Simulation summary

## orthorhombic Ir<sub>2</sub>Hf<sub>2</sub>Ca in Fmmm, No. 69
MS1 results
average DOS within approximately ±0.4 eV of the Fermi level: 0.579 states/eV per atom

## TiSn3Se8 in P2/m
rVV10 results
average DOS within approximately ±0.4 eV of the Fermi level: 0.360 states/eV per atom
G<sub>H</sub>: 15.11 GPa
modulus of elasticity (Hill average): 39.86 GPa
Poisson's ratio (Hill): 0.319

## rhombohedral PtTiSnSe<sub>6</sub> in R3, No. 146
rev-vdW-DF2 results
average DOS within approximately ±0.4 eV of the Fermi level: 0.393 states/eV per atom
Γ-point frequency of the computational cell's topmost phonon branch: 229.7 1/cm

## LaPtGe in Fdd2
HSE results
average DOS within approximately ±0.4 eV of the Fermi level: 0.494 states/eV per atom

## orthorhombic Fe<sub>4</sub>Mo in Fmmm, No. 69
r²SCAN results
remark: doubtful
average DOS within approximately ±0.4 eV of the Fermi level: 0.728 states/eV per atom
spin polarisation near the Fermi level: -8.79 %
maximum spin magnetic moment on a single atom: 2.760 μB

## AuNi5 in Cmmm
HSE results
remark: doubtful: the cell isn't fully relaxed
average DOS within approximately ±0.4 eV of the Fermi level: 0.277 states/eV per atom
spin polarisation near the Fermi level: -23.89 %
maximum spin magnetic moment on a single atom: 1.032 μB

## orthorhombic InCo<sub>2</sub>Sc in Cmmm, No. 65
PBEsol+SOC results
average DOS within approximately ±0.4 eV of the Fermi level: 0.539 states/eV per atom

## tetragonal Pd<sub>2</sub>RuCoSi<sub>2</sub> in P-4m2, No. 115
HSE results
average DOS within approximately ±0.4 eV of the Fermi level: 0.212 states/eV per atom
spin polarisation near the Fermi level: -40.70 %
maximum spin magnetic moment on a single atom: 2.007 μB

## Ca3Mg3Ag5Au in Cm
r²SCAN results
average DOS within approximately ±0.4 eV of the Fermi level: 0.445 states/eV per atom
Γ-point frequency of the computational cell's topmost phonon branch: 251.8 1/cm
CaMgAu<sub>2</sub>–CaMgAg<sub>2</sub> mixing energy (R-3m endmembers as reference): -5.748 meV/atom

## monoclinic RuMoVTiN<sub>2</sub> in C2, No. 5
vdW-DF-C09 results
average DOS within approximately ±0.4 eV of the Fermi level: 0.646 states/eV per atom

## orthorhombic PdPt<sub>3</sub>V<sub>2</sub> in Pmm2, No. 25
HSE results
average DOS within approximately ±0.4 eV of the Fermi level: 0.519 states/eV per atom

## rhombohedral Pb<sub>4</sub>Mg<sub>3</sub>S<sub>7</sub> in R-3m, No. 166, under uniaxial strain of +2.25% in the [0001] direction
rMS-RPBEl results
average DOS within approximately ±0.4 eV of the Fermi level: 0.045 states/eV per atom